Calculated properties

Calculations on monoclinic PtSnSe4 [P2/m] with LDA yield a computed band gap of 0.27 eV.